* Mo(110), with half a layer of O in threefold hollows (2×1), surface O atom (bonded to 3 Mo, and to Ru of the adsorbate; 0.1 Å above the adsorbate-free surface's top heavy atom) beside reacted tricarbonyl(1,3-cyclohexadiene)ruthenium (split into C8H8O2Ru (on Mo and O) and CO (on Mo)), coverage 0.89 per nm²: r2SCAN+rVV10 (remark: other products may be lower) shortest O–Mo bond 2.05 Å, longest O–Mo bond 2.16 Å, O–Ru bond length to the adsorbate 2.20 Å